Simulation summary

wurtzite Al0.67Sc0.33N(0001) film sandwiched between two Al(111) electrodes under short-circuit boundary conditions, 8 cation planes thick, ordered alloy with zigzag chains of the rarer cation, fcc Al strained to fit the film, abrupt single-domain model, with 1/3 F added for each outermost cation at its top interface, polarized away from the top interface / r²SCAN+rVV10 (remark: not checked against measurements; an electrode reconstructed) / out-of-plane electric field Ez inside the film (negative if antiparallel to P) -4.0 MV/cm
a shorted capacitor of wurtzite Al0.67Sc0.33N (0001) on Ti-ended TiN(111) and under Ru(0001), 8 cation planes thick, ordered alloy with zigzag chains of the rarer cation, rock-salt TiN and hcp Ru strained to fit the film, abrupt single-domain model, polarized toward the top interface / TASK on r²SCAN+rVV10 geometries (remark: not checked against measurements; the bottom electrode is strained by up to 5.6%) / out-of-plane electric field Ez inside the film (negative if antiparallel to P) 6.2 MV/cm